When monoclinic As2PtSr (P2/m) is calculated with DFT-r2SCAN, the zz component of the Sr electric-field-gradient tensor in its principal axis system is 1.26 ×10²¹ V/m², the strontium electric field gradient (EFG) asymmetry parameter is 0.38, the magnitude of the Sr quadrupole coupling constant is 9.30 MHz, the highest ν_NQR(Sr) is 1.53 MHz, the zz component of the As electric-field-gradient tensor in its principal axis system is 18.2 ×10²¹ V/m² and the arsenic electric field gradient (EFG) asymmetry parameter is 0.19.